Calculated properties

[GGA-PBEsol] monoclinic Mg5HgTe6 (Cm): formation energy from the elements = -0.7 eV/atom
[SevenNet-0 (machine-learned potential)] InTaO4 (P-4m2): formation energy from the elements = -2.2 eV/atom